Computed values

ScGaO3 [C2/m, monoclinic] | r²SCAN | magnetic moment: 0.0 μB per atom
pyrochlore Mn2Sc2O7 | r2SCAN+U | magnetic moment: 0.5 μB per atom
PtGeSe [Pca21] | HSE06 | magnetic moment: 0.0 μB per atom
Ti4CrGe3 [P-31m, trigonal] | r²SCAN | magnetic moment: 0.1 μB per atom
HfMn4Ni15 [P4/mmm] | r²SCAN (remark: the magnetic order is undecided) | magnetic moment: 1.1 μB per atom
Cu6CdO8 [Fm-3m, cubic] | r²SCAN (remark: the magnetic order is undecided) | magnetic moment: 0.1 μB per atom
TiFeCoGe [F-43m, cubic] | r²SCAN | magnetic moment: 0.0 μB per atom
K2Cu(CO3)2 [Fdd2, orthorhombic] | r2SCAN+U | magnetic moment: 0.1 μB per atom